DFT results

Calculations on trigonal ordered Ge0.875Si0.125 (P3m1) (-0.75% uniaxial strain along [11-20]) with r²SCAN yield a V/N of 22.4 Å³/atom.